DFT results

Ga$_{2}$In$_{2}$As$_{3}$Sb system at a strain level of −2 percent by PBEsol -> energy above the binaries 48.9 meV per atom
Ba2ZnBiN (P21/m) by r2SCAN+rVV10 -> volume 29.2 Å³ per atom